DFT results

formula; symmetry; system; functional; result
hexagonal AuBiC2Ti4; P-6m2, no. 187; 197Au Mössbauer parameters; r2SCAN; "gold quadrupole splitting Δ -3.78 mm/s; V_zz(Au) -35.6 ×10²¹ V/m²; gold electric field gradient (EFG) asymmetry parameter 0.00"
IrP3O9; Cc; 193Ir Mössbauer spectrum; r2SCAN; "iridium quadrupole splitting Δ 0.36 mm/s; V_zz(Ir) 2.31 ×10²¹ V/m²; iridium electric field gradient (EFG) asymmetry parameter 0.34"
tetragonal magnesium iridium germanide MgIr4Ge6; I-42m, no. 121; 193Ir Mössbauer parameters; r2SCAN; "iridium quadrupole splitting Δ 0.90 mm/s; V_zz(Ir) 5.77 ×10²¹ V/m²; iridium electric field gradient (EFG) asymmetry parameter 0.27"
tetragonal Ti-Nb-Au compound TiNb2Au; P4mm, no. 99; 197Au Mössbauer parameters; r2SCAN; "gold quadrupole splitting Δ -2.31 mm/s; V_zz(Au) -21.8 ×10²¹ V/m²; gold electric field gradient (EFG) asymmetry parameter 0.00"